Computed values

- Y<sub>2</sub>CoAl<sub>8</sub> in P4/mmm: r²SCAN nearest-neighbour Co–Al distance 2.46 angstrom, first-neighbor distance r(Al–Al) 2.56 angstrom, nearest-neighbour Y–Al distance 2.97 angstrom